compound & system & theory & remark & activation energy from the adsorbed state [eV] & E$_{TS}$ relative to the separated reactants [eV] & reverse activation barrier E$_a$,r with respect to the adsorbed products [eV] & overall energy barrier including desorption (largest rise from any state to a subsequent one) [eV] \\
\hline
hydroxylated α-cristobalite SiO$_2$(101) (single silanols, 4.9 OH/nm²) & reaction O-Sn(OMe)3* + NH3 → O-Sn(NH2)(OMe)2* + MeOH (co-reactant's ligand exchange; following O-H* + Sn(OMe)4 → O-Sn(OMe)3* + MeOH; the grafted Sn is bonded to one O and one OH of the surface), 1.63 nm² cell & RPBE//r²SCAN+rVV10 & r2SCAN+rVV10 missed its lab check on barriers & 0.47 & -0.08 & 0.05 & 0.65 \\